Within vdW-DF-C09, AgO4I (I-42m) (biaxially strained by +1% in the (001) plane) is found to have a min. optical phonon freq. at Γ (imag. as negative) of 76.24 cm^-1. LuAl3O6 (R3) was studied in PBE, where its min. optical phonon freq. at Γ (imag. as negative) equals 150.5 cm^-1. SiGe (Pmna) (biaxially strained by -3% in the (001) plane) was studied in PBEsol, where its min. optical phonon freq. at Γ (imag. as negative) equals 64.23 cm^-1. Ti2N2ClBr (Pmm2) (biaxially strained by +1.5% in the (001) plane) was studied in PBE+D3(BJ), where its min. optical phonon freq. at Γ (imag. as negative) equals 78.83 cm^-1. Within PET-OMat-S (machine-learned potential), MgZnO2 (P3m1) is found to have a min. optical phonon freq. at Γ (imag. as negative) of 131.4 cm^-1. TiO2 (Fd-3m) was studied in PBE, where its min. optical phonon freq. at Γ (imag. as negative) equals 29.96 cm^-1, its average high-frequency dielectric constant equals 3.224, its n∞ (orientational average) equals 1.796 and its birefringence Δn (ne − no) equals 0.000. Experimentally, TiO2 (phase not stated) has a refractive index of 2.586. Experimentally, TiO2 (rutile, P42/mnm) has an electronic permittivity of 7.37 (weighted mean over directions) and a size of the birefringence of 0.2871 (single crystal, at 589 nm, positive uniaxial). A freestanding sheet of TaS2 (both in-plane lattice constants changed by -1%) was studied in PBE, where its min. optical phonon freq. at Γ (imag. as negative) equals 219.9 cm^-1. Within PBEsol, Ba2ZrTiO6 (P4mm) is found to have a min. optical phonon freq. at Γ (imag. as negative) of 90.11 cm^-1, an average high-frequency dielectric constant of 5.363, a n∞ (orientational average) of 2.316 and a birefringence Δn (ne − no) of -0.089. WNi (P4/mmm) (biaxially strained by -2.4% in the (001) plane) was studied in PBEsol, where its min. optical phonon freq. at Γ (imag. as negative) equals 176.1 cm^-1. Within LDA, CuAu-type InGaAs2 is found to have a min. optical phonon freq. at Γ (imag. as negative) of 59.01 cm^-1. Within PBE, ScAlN2 (R-3m) ((11-20) plane strained biaxially by +2%, remaining dimensions unchanged) is found to have a min. optical phonon freq. at Γ (imag. as negative) of 172.9 cm^-1. Within LDA, PbZnTe2 (P-4m2) is found to have a min. optical phonon freq. at Γ (imag. as negative) of 28.84 cm^-1.